Computed values

[PBEsol] rhombohedral BeZnS2 [R3m], (0001) plane strained biaxially by +2%: out-of-plane strain ε⊥ for the (0001) orientation = -1.040 %
[PBE] trigonal K2PtC2 [P-3m1], (0001) plane strained biaxially by +2%: out-of-plane strain ε⊥ for the (0001) orientation = -0.113 %